crystal, space group, case, experimental value, method, remark, result
In2TeSe2, I41md, -, -, r2SCAN+rVV10, -, lattice thermal conductivity in its best direction at 300 K by the Boltzmann equation in r2SCAN 1.23 W/(m K)
Cd3ZnSe4, P-43m, -, -, r2SCAN+rVV10, -, lattice thermal conductivity in its best direction at 300 K by the Boltzmann equation in r2SCAN 4.99 W/(m K)
HgTe6, C2, -, -, r2SCAN+rVV10, -, lattice thermal conductivity in its best direction at 300 K by the Boltzmann equation in r2SCAN 0.66 W/(m K)
LaScPd2Bi2, R3m, temperature: 300, -, r2SCAN, -, lattice thermal conductivity in its best direction at 300 K by the Boltzmann equation in r2SCAN 3.23 W/(m K); mean lattice thermal conductivity with one isotope of each element at 300 K by the Boltzmann equation in r2SCAN 2.86 W/(m K); share of the heat-carrying phonons' scattering that is by four-phonon collisions at 300 K by the Boltzmann equation in r2SCAN 12.0 %; free path beyond which half of the heat is carried at 300 K by the Boltzmann equation in r2SCAN 41.9 nm; lattice thermal conductivity along a at 300 K by the Boltzmann equation in r2SCAN 3.23 W/(m K); lattice thermal conductivity along b at 300 K by the Boltzmann equation in r2SCAN 3.23 W/(m K)
HfSeS2, P21/m, temperature: 300, -, r2SCAN+rVV10, -, lattice thermal conductivity in its best direction at 300 K by the Boltzmann equation in r2SCAN 21.08 W/(m K); mean lattice thermal conductivity with one isotope of each element at 300 K by the Boltzmann equation in r2SCAN 10.57 W/(m K); share of the heat-carrying phonons' scattering that is by four-phonon collisions at 300 K by the Boltzmann equation in r2SCAN 6.0 %; free path beyond which half of the heat is carried at 300 K by the Boltzmann equation in r2SCAN 75.2 nm; lattice thermal conductivity along a at 300 K by the Boltzmann equation in r2SCAN 8.62 W/(m K); lattice thermal conductivity along b at 300 K by the Boltzmann equation in r2SCAN 21.08 W/(m K)
Rb2ZnAlAs2Br, I-4m2, temperature: 300, -, r2SCAN, -, lattice thermal conductivity in its best direction at 300 K by the Boltzmann equation in r2SCAN 1.89 W/(m K); mean lattice thermal conductivity with one isotope of each element at 300 K by the Boltzmann equation in r2SCAN 1.45 W/(m K); share of the heat-carrying phonons' scattering that is by four-phonon collisions in r2SCAN at 300 K 24 %; free path beyond which half of the heat is carried at 300 K by the Boltzmann equation in r2SCAN 6.1 nm; lattice thermal conductivity along a at 300 K by the Boltzmann equation in r2SCAN 1.89 W/(m K); lattice thermal conductivity along b at 300 K by the Boltzmann equation in r2SCAN 1.89 W/(m K)
AgGaSnSiP4, I-4, "temperature: 300, grain: 50", -, r2SCAN, -, lattice thermal conductivity in its best direction at 300 K by the Boltzmann equation in r2SCAN 15.34 W/(m K); mean lattice thermal conductivity with one isotope of each element at 300 K by the Boltzmann equation in r2SCAN 15.27 W/(m K); share of the heat-carrying phonons' scattering that is by four-phonon collisions at 300 K by the Boltzmann equation in r2SCAN 9.7 %; free path beyond which half of the heat is carried at 300 K by the Boltzmann equation in r2SCAN 453.3 nm; lattice thermal conductivity along a at 300 K by the Boltzmann equation in r2SCAN 15.34 W/(m K); lattice thermal conductivity along b at 300 K by the Boltzmann equation in r2SCAN 15.34 W/(m K)
AlSb, F-43m, -, -, r2SCAN+rVV10, -, lattice thermal conductivity in its best direction at 300 K by the Boltzmann equation in r2SCAN 56.28 W/(m K)
vanadium(II) oxide, Pmmn, temperature: 300, -, r2SCAN, without scattering by spins, lattice thermal conductivity in its best direction at 300 K by the Boltzmann equation in r2SCAN 57.62 W/(m K); mean lattice thermal conductivity with one isotope of each element at 300 K by the Boltzmann equation in r2SCAN 48.13 W/(m K); lattice thermal conductivity along a at 300 K by the Boltzmann equation in r2SCAN 57.62 W/(m K); lattice thermal conductivity along b at 300 K by the Boltzmann equation in r2SCAN 49.18 W/(m K); lattice thermal conductivity along c at 300 K by the Boltzmann equation in r2SCAN 37.48 W/(m K)
rutile-type ZrO2, P42/mnm, temperature: 300, "ZrO2 (cubic, Fm-3m): thermal conductivity 2.09 W/(m K) (ceramic, approximate)", r2SCAN, -, lattice thermal conductivity in its best direction at 300 K by the Boltzmann equation in r2SCAN 23.38 W/(m K); mean lattice thermal conductivity with one isotope of each element at 300 K by the Boltzmann equation in r2SCAN 18.84 W/(m K); share of the heat-carrying phonons' scattering that is by four-phonon collisions at 300 K by the Boltzmann equation in r2SCAN 6.1 %; free path beyond which half of the heat is carried at 300 K by the Boltzmann equation in r2SCAN 32.5 nm; lattice thermal conductivity along a at 300 K by the Boltzmann equation in r2SCAN 16.15 W/(m K); lattice thermal conductivity along b at 300 K by the Boltzmann equation in r2SCAN 16.15 W/(m K)
TiGe3O8, Cmmm, temperature: 300, -, r2SCAN, -, lattice thermal conductivity in its best direction at 300 K by the Boltzmann equation in r2SCAN 29.40 W/(m K); mean lattice thermal conductivity with one isotope of each element at 300 K by the Boltzmann equation in r2SCAN 24.34 W/(m K); share of the heat-carrying phonons' scattering that is by four-phonon collisions at 300 K by the Boltzmann equation in r2SCAN 3.7 %; free path beyond which half of the heat is carried at 300 K by the Boltzmann equation in r2SCAN 45.5 nm; lattice thermal conductivity along a at 300 K by the Boltzmann equation in r2SCAN 20.94 W/(m K); lattice thermal conductivity along b at 300 K by the Boltzmann equation in r2SCAN 20.70 W/(m K)
AlSnSbO6, P312, temperature: 300, -, r2SCAN, -, lattice thermal conductivity in its best direction at 300 K by the Boltzmann equation in r2SCAN 29.40 W/(m K); mean lattice thermal conductivity with one isotope of each element at 300 K by the Boltzmann equation in r2SCAN 27.06 W/(m K); share of the heat-carrying phonons' scattering that is by four-phonon collisions at 300 K by the Boltzmann equation in r2SCAN 1.9 %; free path beyond which half of the heat is carried at 300 K by the Boltzmann equation in r2SCAN 90.5 nm; lattice thermal conductivity along a at 300 K by the Boltzmann equation in r2SCAN 24.93 W/(m K); lattice thermal conductivity along b at 300 K by the Boltzmann equation in r2SCAN 24.93 W/(m K)